Simulation summary

monoclinic HfO2 (space group No. 14), Sc incorporated on the Hf sublattice adjacent to F incorporated on the O sublattice, charge +1, spin 1/2, on the O site with 3 Hf at a mean 2.08 Å, about C1 symmetry, nucleus: O with 3 Hf at 2.04 to 2.19 Å, 2.69 Å from the atom with the most spin by r2SCAN on HSE06 geometries (remark: in a test radical the isotropic part was over 25% off the all-electron value) => isotropic ¹⁷O hyperfine constant A_iso -15.2 MHz, electron–nuclear dipolar coupling constant T for ¹⁷O (A∥ = A_iso + 2T) -14.1 MHz
MgO (space group Fm-3m), N on O's site next to Na on Mg's site, charge -1, spin 1/2, about C4v symmetry, nucleus: O with 5 Mg at 2.00 to 2.09 Å and 1 Na at 2.22 Å, 3.11 Å from the atom with the most spin, mean of 4 alike by r2SCAN on HSE06 geometries (remark: in a test radical the isotropic part was over 25% off the all-electron value) => isotropic ¹⁷O hyperfine constant A_iso -3.25 MHz, electron–nuclear dipolar coupling constant T for ¹⁷O (A∥ = A_iso + 2T) -2.42 MHz
O-precovered Ru(0001) (0.25 ML, hcp sites, 2×2), surface O atom (bonded to 3 Ru, and to Hf of the adsorbate; 0.1 Å above the adsorbate-free surface's top heavy atom) beside intact adsorbed Hf(MeCp)2Me(OMe), adsorbed at a surface density of 0.57 × 10¹⁴ per cm² by PBEsol ΔSCF on r2SCAN+rVV10 geometries (remark: its lab check passed, but had no case like this; at best metastable, as a reacted form is lower) => O 1s BE (vs. EF, one-point calibration to experiment) 530.83 eV
non-crystalline In–Ga–Zn oxide with [In]:[Ga]:[Zn] = 2:1:2, O atom (bonded to 3 In and 1 Zn at 2.10 to 2.24 Å), sample 6, generated by quenching, no defect introduced by DFT-r2SCAN (remark: such values missed their lab check; a learned potential made the glass) => C_Q(¹⁷O) 2.18 MHz, asymmetry parameter η of the electric field gradient tensor 0.47